Calculated properties

Q: What does PBE give for L21 Ni2MnGa?
A: The magnetization M is 1.02 μB/atom.
When it is measured, the saturation moment per atom is 1.05 μB.

Task: estimate the PBEsol result for AgCuCr2O4 [C2/m, no. 12] (+4.5% shear strain between [100] and [010]).
Answer: magnetization M 0.75 μB/atom

Q: What does r2SCAN give for Zr2Fe3Ge [P6_3/mmc, no. 194] (spins ferromagnetic)?
A: The magnetization M is 0.74 μB/atom.

Q: What does r2SCAN give for Li4Ni3WO8 [R-3m, no. 166]?
A: The magnetization M is 0.38 μB/atom.